## Si-N bond breaking by H2O (aqueous, Si3N4 cluster model Si(NH2)2(OH)-NH2), 3 further explicit waters, in pure water, a second alternative to the lowest path found, associative path
DLPNO-CCSD(T)/CBS//B3LYP-D4 plus ωB97M-V/SMD solvation results
remark: this method missed its lab check; ωB97M-V's Si-N barriers are far below those from measured etch rates
largest free energy barrier at 25 °C measured from the reactants or any preceding minimum: 71.0 kJ/mol

## amorphous 10:1:1 indium-gallium-zinc oxide, Zn atom (bonded to 4 O; 2.08 Å from the defect) at an O vacancy (charge 0; the missing O was bonded to 2 Ga and 1 Zn; nearest metals Ga at 1.5 Å, Ga at 1.7 Å, Zn at 2.1 Å, Ga at 3.2 Å and In at 3.5 Å)
r²SCAN results
remark: such values missed their lab check; a learned potential made the glass; it may ionize in a larger cell
⁶⁷Zn C_Q: 22.2 MHz
quadrupolar asymmetry parameter ηQ: 0.85

## gas-phase reaction of Ru(CH2CHCH2)2(cod) with Si2H6 giving Ru(CH2CHCH2)(SiH3)(cod) and SiH3CH2CHCH2, cod: 1,5-cyclooctadiene
transition-state theory with Eckart tunneling on PW6B95-D3(BJ)//ωB97X-D3(BJ) results
remark: not checked against measurements; part of the path wasn't followed, so the barrier may be higher; a far lower saddle may exist; another path may be far faster
base-10 logarithm of the limiting high-pressure rate constant k∞ in cm³ molecule⁻¹ s⁻¹ at 100 °C: -29.6
base-10 logarithm of the limiting high-pressure rate constant k∞ in cm³ molecule⁻¹ s⁻¹ at 200 °C: -26.3
base-10 logarithm of the limiting high-pressure rate constant k∞ in cm³ molecule⁻¹ s⁻¹ at 300 °C: -24.2
base-10 logarithm of the limiting high-pressure rate constant k∞ in cm³ molecule⁻¹ s⁻¹ at 400 °C: -22.6

## (101)-oriented α-cristobalite SiO2 with surface concentrations of 2.4 × 10¹⁴ OSi(CH3)3/cm² and 2.4 × 10¹⁴ OH/cm², C atom (in a molecule with no bond to the surface; bonded to 2 H, O and C; one of 3 alike) of intact adsorbed (3-aminopropyl)triethoxysilane, coverage 0.61 per nm²
r²SCAN on r²SCAN+rVV10 geometries results
remark: one of several forms of this termination
net Bader charge of the carbon atom in the ground state: 0.58 e
atoms-in-molecules (AIM) charge on C with the core vacancy present and its charge counted: -0.55 e
screening electrons gained by the adsorbate with the core hole (Bader count, which overstates charge transfer): 0.05
spread of initial-state C 1s binding-energy shifts over like sites (maximum minus minimum): 0.19 eV

## amorphous oxide of In and Ga in the atomic ratio 1:1, O atom (bonded to 2 In and 1 Ga; 3.31 Å from the defect) at an O vacancy with one H 3.4 Å away (charge -1; as H on metal; the missing O was bonded to 3 In and 1 Ga; the metals nearest to the vacant site are In at 1.5 Å, In at 2.0 Å, Ga at 2.2 Å, In at 3.3 Å and Ga at 3.6 Å)
LAK on r²SCAN geometries results
remark: such values missed their lab check; a learned potential made the glass; metals trap two of the electrons, and in HSE06 such forms are almost never as stable as charge +1
¹⁷O QCC (C_Q): 4.42 MHz

## Al3Pt2 (P-3m1), free-standing 0.44 nm diameter [10-10] nanowire, 7 atoms per repeat, as Al4Pt3, 300 K, current along the wire
PBEsol on rescaled r²SCAN geometries results
remark: not checked against measurements; partly reconstructed from the ideal cut
ballistic electrical conductance for a chemical potential shift of -0.2 eV: 0.997 G₀
ballistic electrical conductance for a chemical potential shift of -0.1 eV: 0.924 G₀
ballistic electrical conductance for a chemical potential shift of +0.1 eV: 0.802 G₀
ballistic electrical conductance for a chemical potential shift of +0.2 eV: 1.00 G₀

## a-SiOₓ (x = 1.75, Si40O70 model), reaction Si-Si + NH3 → Si-NH2 + H-Si of one molecule with one Si-Si bond, at one 2.3 Å bond picked for a low product, with the attacked Si bonded to 3 O and 1 Si, and the leaving Si to 3 O and 1 Si at angles of 110°, 110° and 111° to the bond, in the product
r²SCAN+rVV10 results
remark: the glass is a bond-switching model
atoms-in-molecules (AIM) charge on the Si undergoing attack: 3.24 e
atoms-in-molecules (AIM) net charge of the leaving silicon: 3.12 e
partial charge (Bader) on the molecule's N: -1.70 e
net Bader charge on the transferring H: -0.66 e

## perovskite-phase SrTiO3 with Bi occupying 1 of the Sr sites and Sc occupying 1 of the Ti sites in 8 formula units, one quasi-random cell, stress-free, space group R3, pseudocubic axes a ≤ b ≤ c
r²SCAN+rVV10 results
remark: not checked against measurements
lattice parameter along the a axis: 3.926 angstrom
unit cell parameter b: 3.926 angstrom
cell length c: 3.926 angstrom
unit-cell volume per formula unit (V/Z): 60.50 Å3
mean metal–anion–metal bridging angle between octahedra: 165.2 °
maximum deviation of the cell angles from 90°: 0.1 °

## monoclinic (P21/c) Hf0.5Zr0.5O2 with Al on 6.25% of cation sites and H on 3.12% of anion sites, stress-free, one quasi-random Hf15Zr15Al2O62H2 cell
GGA-PBEsol results
remark: not checked against measurements
average high-frequency dielectric constant ε∞: 5.06

## monoclinic ZrO2 (P21/c), N on O's site next to Sc on Zr's site, charge -1, spin 1/2, on the O site with 4 Zr at a mean 2.21 Å, about C1 symmetry, nucleus: Zr with 6 O at 2.09 to 2.25 Å and 1 N at 2.21 Å, 2.21 Å from the atom with the most spin
PBEsol on HSE06 geometries results
remark: this charge is never the stable one; the isotropic part is numerically unsure by about 3 MHz; the isotropic part lacks core polarization
isotropic component of the ⁹¹Zr hyperfine tensor: 8.72 MHz

## ZnO (zinc(II) oxide) (P63mc), interstitial H at the threading screw (c-type) dislocation, Burgers vector [0001], line along [0001], lowest core structure found, one defect per 10.4 Å of line
r²SCAN results
d_min(H–X) in bulk, X = any neighboring atom, charge state +1: 0.960 angstrom
Löwdin charge of H in the bulk, charge state +1: 0.33 e

## isolated W adatom on the bare TaC(100) surface
transition-state theory on r²SCAN+rVV10 results
remark: this method missed its lab check on barriers
rate constant k_hop(25 °C) per path, easiest direction: 1.4e+07 s⁻¹
rate constant k_hop(100 °C) per path, easiest direction: 1.8e+08 s⁻¹
rate constant k_hop(250 °C) per path, easiest direction: 3.4e+09 s⁻¹
rate constant k_hop(400 °C) per path, easiest direction: 1.8e+10 s⁻¹